Calculations on half-Heusler LuPtBi in F-43m with BEEF-vdW yield a volume of 25.4 Å³ per atom.